First-principles data

[r2SCAN+rVV10] Co2FeRuS5 (space group I-4, no. 82): magnetic moment = 0.09 μ_B/atom
[r2SCAN] NbMoAs2 (space group P21/m, no. 11), (10-1) surface plane: E_surf = 1.20 J/m^2
[r2SCAN+U+rVV10] CoSbF6 (space group P-1, no. 2): calculated Eg^dir = 3.87 eV
[r2SCAN] NaSbO3 (space group C2/c, no. 15): magnetic moment = 0.00 μ_B/atom